We ran PBEsol on ordered Sr0.25Ca0.75ClBr [Cm] and found that its conduction-band effective mass is 0.44 m_e.

When CGeNbTi [P-6m2] is calculated with PET-OMat-S (machine-learned potential), the wavenumber of the lowest-lying optical phonon at the Brillouin zone centre (negative if imaginary) is 96.19 cm^-1.

We ran PBEsol+D3 on RbK2CuSe2 [I4/mmm] and found that its conduction-band effective mass is 0.35 m_e.

When BaHBrCl [Pm] (-1% biaxial strain in the (001) plane) is calculated with PBEsol, the E_strain is 0.733 meV per atom and the mean in-plane stress σ_∥ (positive = tensile) is -0.447 GPa.

We ran r2SCAN on Ag2SbTe [P-6m2] and found that its ρ is 7.876 g/cc, its average nearest-neighbour interatomic distance is 2.878 Å, its unit-cell edge length a is 4.432 Å, its lattice constant c is 5.766 Å and its average Ag-site bond length (8 nearest neighbors) is 2.923 Å.

When GeO4Zr [Cmmm] is calculated with MS2, the calculated electronic band gap is 1.73 eV.

When Ag5Ba2BiSe6 [C2/m] is calculated with r2SCAN, the conduction-band effective mass is 0.47 m_e.

We ran r2SCAN+D3(BJ) on InNaS2 [R-3m] (remark: doubtful: it includes the strain energy of another functional's geometry) and found that its E_form is -1.20 eV/atom.